Calculated properties

Calculations on Pd4CuNiIn6 intermetallic [I4/mmm, tetragonal] with r2SCAN yield a density of 10.12 g/cm³, a mean distance to the nearest neighbour of 2.785 Å, a lattice constant a of 4.593 Å, a lattice constant c of 19.23 Å, a mean distance from Cu to its 14 nearest neighbours of 2.959 Å and a mean distance from Ni to its 14 nearest neighbours of 2.953 Å. With HSE06, we obtain for GaAl2In3P3Sb3 [Pmm2] a computed band gap of 0.6 eV. With HSE06, we obtain for the (11-20) facet of magnesium zinc nitride (MgZn2N2) [P-3m1, trigonal] (5.0 Å thick film) an ionization energy of 5.2 eV. Calculations on the (110) facet of sodium strontium arsenide (NaSrAs) [F-43m, cubic] (12.6 Å thick film) with HSE06 yield a computed smallest direct gap of 1.516 eV.